At the r2SCAN level, HfOZr3 (Pm-3m, #221) (remark: without LO-TO splitting) shows a highest optical phonon frequency at Γ of 455 cm-1.
At the PET-OMAD-S (machine-learned potential) level, As2SnY (P4/mmm, #123) (remark: doubtful: the cell and its end members may not have kept one structure) shows a mixing enthalpy with respect to Fm-3m SnAs and Fm-3m YAs of 94.46 meV per atom.
At the vdW-DF2 level, Cu3Al5 (P2/m) shows a volume of 15.4 Å³/atom.
According to vdW-DF-cx, Cl2PtS2 (C2/m, #12) (uniaxial strain ε = +2.4% along [010]) has a volume of 20.6 Å³/atom.
At the LDA level, BiHgNaS4 (I-4, #82) shows an electron band mass of 0.27 m_e.
According to r2SCAN, sodium aurate (C2/m, #12) has a formation energy per atom of -0.93 eV atom⁻¹.
At the r2SCAN level, GeNa2PbSe3Te (Cm, #8) shows a formation energy per atom of -0.76 eV atom⁻¹.
At the PET-OMat-S (machine-learned potential) level, AgIn4Ni (P4/mmm, #123) shows a stiffness matrix element C44 of 27.38 GPa, a Poisson's ratio from the Hill-averaged bulk and shear moduli of 0.292, a polycrystalline longitudinal sound velocity of 3.361 km s⁻¹, a vt (polycrystal) of 1.820 km s⁻¹ and an elastic Debye temperature θD of 214.2 K.